Calculated properties

PBEsol run on aluminum finished: incompressibility = 83 GPa [measured: bulk modulus 75 GPa (pure, soft)]